Calculated properties

When Nb substituting for Al in InAlP2 [P-4m2] is calculated with DD-RSH-CAM, the shortest Nb–P separation, defect charge -1 is 2.48 angstrom and the displacement of Nb from the lattice site in charge state -1 is 0.12 angstrom.